tetragonal Ni4Pd (I4/m), double counting: fixed, bands: pbesol, kelvin: 600; PBEsol+DMFT at 600 K with a fixed double counting; minimum of the magnetic-ion character at the VBM and at the CBM (DMFT, 0 if gapless or if the gap is set by a wide band): 0.00 %
cubic Cs4SiBr3 (I-43m); HSE; calculated min. direct gap: 2.16 eV
FeTa3N6 (Pna21); r²SCAN; calculated band gap: 1.32 eV
rhombohedral PtIn2Se5 (R-3m); r²SCAN+rVV10; D_calc: 6.63 g/cm³; energy relative to competing phases: 60 meV per atom; cohesive energy: 3.64 eV per atom; D(EF): 0.20 per eV per atom